DFT results

Within r2SCAN, GeSi2TaW2 [Amm2] (at 5 GPa) is found to have a volume per atom of 14.7 Å^3/atom.
Within LDA, gold cobalt sulfide (AuCoS2) [R-3m] is found to have an E_f of -0.52 eV/atom.
Within r2SCAN, Cu2F8SbSr [P-1] is found to have a calculated bandgap of 0.00 eV.
Within TPSS, TiNiB [P-3m1] is found to have a N(E) within ~0.2 eV of EF of 0.591 states/eV per atom.
Ga3SSe2 [P3m1] (at 8 GPa) was studied in HSE06+D3, where its calculated minimum direct band gap equals 2.166 eV.
strontium hafnium oxide (Sr2HfO4) [I4/mmm] (at 15 GPa) was studied in LDA, where its volume per atom equals 13.4 Å^3/atom.
PbSSe3Zn3 [P3m1] (on the lattice of PbCd3SSe3) was studied in r2SCAN, where its hole effective mass (harmonic mean over directions) equals 0.852 m_e.
cadmium scandium bismuth oxide (Cd2ScBiO6) [R3] was studied in GW (G0W0@r2SCAN), where its calculated minimum direct band gap equals 2.692 eV.
Within SCAN+rVV10, CoCuO4 [I41md] is found to have a N(E) within ~0.4 eV of EF of 0.533 states/eV per atom, a spin polarisation near the Fermi level of -46.78 % and a maximum spin magnetic moment on a single atom of 0.634 Bohr magnetons.
Within PBEsol, Na2SrCdSb2 [P-4m2] is found to have an E_f of -0.48 eV/atom.
TiRu2Al intermetallic [P4/mmm] was studied in PET-OMat-S (machine-learned potential), where its volume per atom equals 14.1 Å^3/atom.
Within PBEsol, magnesium lanthanum tantalum oxide (Mg2LaTaO6) [R3] is found to have a c13 of 67.59 GPa, a c33 of 187.8 GPa, a c44 of 56.82 GPa, a Voigt-Reuss-Hill Poisson ratio ν_VRH of 0.284, a longitudinal sound velocity vl (polycrystalline) of 5.713 km/s and a vt (polycrystal) of 3.136 km/s.
AgBr5ClCs2Ge [I4mm] was studied in HSE06, where its N(E) within ~0.2 eV of EF equals 0.133 states/eV per atom, its Voigt–Reuss–Hill shear modulus equals 10.77 GPa, its Young's modulus E in the Hill approximation equals 28.13 GPa, its c11 equals 39.23 GPa, its c12 equals 18.93 GPa and its c13 equals 17.20 GPa.
Within BEEF-vdW, As3In4N [Pmm2] is found to have a volume per atom of 26.1 Å^3/atom.
Within PET-OMat-S (machine-learned potential), iridium cobalt ruthenium silicide (Ir2CoRuSi2) [P3m1] is found to have a bulk modulus B0 of 230 GPa.
CoNi3Cu2 intermetallic [P3m1] (+2.4% uniaxial strain along [11-20]) was studied in EAM (force field), where its E_strain equals 3.508 meV atom⁻¹ and its applied uniaxial stress (σ > 0 for tension) equals 3.913 GPa.
Within PBEsol, Ta6TiV3Ag2 intermetallic [I4mm] is found to have a volume per atom of 16.3 Å^3/atom.
W2Pb2S5Se3 [P3m1] (at 0.5 GPa) was studied in HSE06, where its N(E) within ~0.4 eV of EF equals 0.247 states/eV per atom.
Within r2SCAN, C6H7NTe3 [P21/m] (remark: doubtful) is found to have a hole effective mass (harmonic mean over directions) of 0.686 m_e.
C2HCl5 [Pnma] (+2.4% uniaxial strain along [001], other dimensions held) was studied in SCAN0, where its calculated bandgap equals 7.22 eV.
SrMg3SiN4 [Cm] was studied in RPA@r2SCAN, where its E_f equals -1.04 eV/atom.
Within HSE06, strontium lead hafnium oxide (SrPbHf2O6) [Imm2] (-1.5% biaxial strain in the (100) plane) is found to have a largest O–ligand distance in the first coordination shell of 2.078 Å and a lattice strain perpendicular to the (100) planes of 1.038 %.
vanadium nickel silicide (VNi2Si3) [P-4m2] was studied in PBEsol, where its calculated bandgap equals 0.00 eV.
Within HSE06, Mn3NP [Cmcm] is found to have a magnetic moment per atom of 2.60 μB per atom.
Within r2SCAN, As4SSc6Te [C2/m] (-2% uniaxial strain along [001]) is found to have a lattice constant a of 6.771 Å, a lattice parameter b of 11.74 Å, a lattice parameter c of 6.592 Å, a ρ of 4.893 g/cc, a nearest-neighbor distance averaged over all atoms of 2.665 Å and a shortest As–neighbor distance in the first coordination shell of 2.659 Å.
Within r2SCAN, CoAgCu3 intermetallic [R3m] (-3% biaxial strain in the (0001) plane, other dimensions held) is found to have a nearest-neighbor distance averaged over all atoms of 2.509 Å, a shortest Co–neighbor distance in the first coordination shell of 2.506 Å and a largest Co–ligand distance in the first coordination shell of 2.537 Å.
Within r2SCAN, CsCl-type SbSc (remark: doubtful) is found to have an average electron speed at the Fermi level of 2.999 10⁵ m/s.
barium vanadium iodide (BaVI4) [P2/m] was studied in PET-OMat-S+D3(BJ) (machine-learned potential), where its volume per atom equals 39.5 Å^3/atom.
BaSnCu2P2 [P-3m1] was studied in r2SCAN, where its E_f equals -0.39 eV/atom.
NaLiBa2Nb4O12 [I4/mmm] (at 3 GPa) was studied in PBEsol+DMFT, where its largest lasting magnetic moment of any d shell in the paramagnetic regime equals 0.120 Bohr magnetons, its maximum short-time (τ = 0) d-shell moment equals 1.421 Bohr magnetons and its ratio of the quasiparticle effective mass to the band mass equals 1.145.
iron boride (Fe3B) [I-42m] (+3% biaxial strain in the (001) plane) was studied in r2SCAN, where its calculated bandgap equals 0.00 eV.
CrPt5 intermetallic [Cmmm] was studied in PET-OMat-S (machine-learned potential), where its Voigt–Reuss–Hill shear modulus equals 78.51 GPa, its Young's modulus E in the Hill approximation equals 210.5 GPa, its Voigt-Reuss-Hill Poisson ratio ν_VRH equals 0.340, its longitudinal sound velocity vl (polycrystalline) equals 4.147 km/s, its vt (polycrystal) equals 2.040 km/s and its ΘD (elastic) equals 276.1 K.